First-principles data

At the r²SCAN+rVV10 level, KAtCl4 (I4/mcm) shows a minimum astatine–chlorine bond distance d_min of 2.58 Å and a minimum potassium–chlorine bond distance d_min of 3.18 Å.
According to DFT-r2SCAN, tetragonal In3MnTi4 (P4/mmm) has a minimum titanium–manganese bond distance d_min of 2.55 Å and a minimum titanium–indium bond distance d_min of 2.97 Å.
According to r²SCAN+rVV10, monoclinic Ca3OTe2 (C2/c) has a minimum calcium–oxygen bond distance d_min of 2.20 Å and a minimum calcium–tellurium bond distance d_min of 3.15 Å.
At the DFT-r2SCAN level, ZrPdGa (P-6m2) shows a minimum palladium–gallium bond distance d_min of 2.54 Å and a minimum zirconium–palladium bond distance d_min of 2.98 Å.
According to DFT-r2SCAN, monoclinic CdHfO5Si (C2/c) has a minimum silicon–oxygen bond distance d_min of 1.63 Å, a minimum hafnium–oxygen bond distance d_min of 2.03 Å and a minimum cadmium–oxygen bond distance d_min of 2.13 Å.
At the DFT-r2SCAN level, BaCu2CoSe4 (Ama2) shows a minimum cobalt–selenium bond distance d_min of 2.32 Å, a minimum copper–selenium bond distance d_min of 2.38 Å and a minimum barium–selenium bond distance d_min of 3.32 Å.
At the DFT-r2SCAN level, orthorhombic La3Mg4Pd4 (Immm) shows a minimum magnesium–palladium bond distance d_min of 2.70 Å and a minimum lanthanum–palladium bond distance d_min of 3.08 Å.
At the r²SCAN+rVV10 level, Rb3Pr2AcTe6 (C2/m) shows a minimum praseodymium–tellurium bond distance d_min of 3.22 Å, a minimum actinium–tellurium bond distance d_min of 3.32 Å and a minimum rubidium–tellurium bond distance d_min of 3.60 Å.